At the HSE06 level, the vacancy-gallium pair (Vac_Cd–Ga_Cd) in cadmium telluride (CdTe) shows a complex binding energy (Fermi energy at the valence band edge, positive if bound) of 0.23 eV, a complex binding energy (Fermi energy at mid-gap, positive if bound) of 0.66 eV, a complex binding energy (Fermi energy at the conduction band edge, positive if bound) of 0.66 eV and a complex binding energy (neutral defects, positive if bound) of 1.30 eV.

At the HSE06 level, La on Zr's site next to Sc on Hf's site in HfZrO4 [Pc] (an ordered alloy) (remark: the host may rearrange around La_Zr–Sc_Hf(+2); the host may rearrange around La_Zr(+2); the host may rearrange around Sc_Hf(+1)) shows a complex binding energy (Fermi level at the host's own trapped hole's level, positive if bound) of 0.92 eV.

At the PBE0 level, the germanium-germanium pair (Ge_In–Ge_In) in c-In₂O₃ shows a complex binding energy (Ge_In[+1] + Ge_In[+1] → (Ge_In–Ge_In)[+2], positive if bound) of -0.49 eV.

At the r2SCAN level, the vacancy-vacancy pair (Vac_O–Vac_O) in monoclinic HfO₂ shows a complex binding energy (Vac_O[−1] + Vac_O[−1] → (Vac_O–Vac_O)[−2], positive if bound) of 0.45 eV and a complex binding energy (Vac_O[−2] + Vac_O[−1] → (Vac_O–Vac_O)[−3], positive if bound) of 0.48 eV.

At the PBE0 level, the yttrium-magnesium pair (Y_Zr–Mg_Zr) in monoclinic ZrO₂ [P2₁/c] (remark: the host may rearrange around Mg_Zr–Y_Zr(+1); the host may rearrange around Mg_Zr(+1)) shows a complex binding energy (Mg_Zr[+1] + Y_Zr[0] → (Mg_Zr–Y_Zr)[+1], positive if bound) of 0.89 eV.

According to HSE06, the vacancy-tin pair (Vac_Ga–Sn_Ga) in gallium arsenide (GaAs) (remark: Sn_Ga–v_Ga can rearrange into a lower defect; v_Ga can rearrange into a lower defect) has a complex binding energy (Sn_Ga[+1] + Vac_Ga[−1] → (Sn_Ga–Vac_Ga)[0], positive if bound) of 0.49 eV, a complex binding energy (Sn_Ga[+1] + Vac_Ga[−2] → (Sn_Ga–Vac_Ga)[−1], positive if bound) of 0.70 eV and a complex binding energy (Sn_Ga[+1] + Vac_Ga[−3] → (Sn_Ga–Vac_Ga)[−2], positive if bound) of 0.93 eV.

At the HSE06 level, a vacancy of Hf next to interstitial H in HfSiO4 [I41/amd] (remark: v_Hf–H_i(-5) may not be converged; v_Hf(-4) may not be converged) shows a complex binding energy (Vac_Hf[−4] + Hᵢ[−1] → (Vac_Hf–Hᵢ)[−5], positive if bound) of -0.92 eV.

According to HSE06, Ga on Ge's site next to Ga on Ge's site in diamond-cubic Ge [Fd-3m] has a complex binding energy (Fermi energy at mid-gap, positive if bound) of -0.53 eV and a complex binding energy (Fermi energy at the conduction band edge, positive if bound) of -0.53 eV.

At the r2SCAN level, the nitrogen-calcium pair (N_O–Ca_Al) in α-Al₂O₃ [R-3c] shows a complex binding energy (Ca_Al[−1] + N_O[+1] → (Ca_Al–N_O)[0], positive if bound) of 0.95 eV, a complex binding energy (Ca_Al[−1] + N_O[0] → (Ca_Al–N_O)[−1], positive if bound) of 0.14 eV and a complex binding energy (Ca_Al[−1] + N_O[−1] → (Ca_Al–N_O)[−2], positive if bound) of -1.08 eV.

According to r2SCAN, Zn on Si's site next to Zn on Si's site in diamond cubic Si [Fd-3m] has a complex binding energy (Zn_Si[0] + Zn_Si[0] → (Zn_Si–Zn_Si)[0], positive if bound) of 1.42 eV, a complex binding energy (Zn_Si[−1] + Zn_Si[0] → (Zn_Si–Zn_Si)[−1], positive if bound) of 1.40 eV and a complex binding energy (Zn_Si[−1] + Zn_Si[−1] → (Zn_Si–Zn_Si)[−2], positive if bound) of 1.11 eV.

At the HSE06 level, the nitrogen-nitrogen pair (N_P–N_P) in indium phosphide (InP) shows a complex binding energy (N_P[0] + N_P[0] → (N_P–N_P)[0], positive if bound) of -0.12 eV.

At the r2SCAN level, the sulfur-boron pair (S_C–B_Si) in 4H-SiC [P6₃mc] shows a complex binding energy (B_Si[−1] + S_C[+2] → (B_Si–S_C)[+1], positive if bound) of 2.19 eV and a complex binding energy (B_Si[−1] + S_C[+1] → (B_Si–S_C)[0], positive if bound) of 1.70 eV.

At the HSE06 level, the vacancy-arsenic pair (Vac_Ge–As_Ge) in rutile GeO₂ (remark: the host may rearrange around As_Ge–v_Ge(0); As_Ge–v_Ge can rearrange into a lower defect; the host may rearrange around v_Ge(-1); v_Ge can rearrange into a lower defect) shows a complex binding energy (As_Ge[+1] + Vac_Ge[−1] → (As_Ge–Vac_Ge)[0], positive if bound) of 1.01 eV.

At the r2SCAN level, the fluorine-aluminum pair (F_O–Al_Mg) in magnesium oxide (MgO) shows a complex binding energy (Al_Mg[+1] + F_O[+1] → (Al_Mg–F_O)[+2], positive if bound) of -0.59 eV.

According to PBE0, the vacancy-fluorine pair (Vac_Ga–F_O) in monoclinic Ga₂O₃ (remark: the host may rearrange around v_Ga(-2); v_Ga can rearrange into a lower defect) has a complex binding energy (F_O[+1] + Vac_Ga[−2] → (F_O–Vac_Ga)[−1], positive if bound) of 2.08 eV.

According to HSE06, the tungsten-gallium pair (W_In–Ga_Zn) in indium gallium zinc oxide (InGaZnO₄) [P2/m] (ordered alloy) (remark: Ga_Zn–W_In(+4) may not be converged; W_In(+3) may not be converged) has a complex binding energy (Fermi energy at the valence band edge, positive if bound) of -0.73 eV and a complex binding energy (Fermi energy at mid-gap, positive if bound) of -0.73 eV.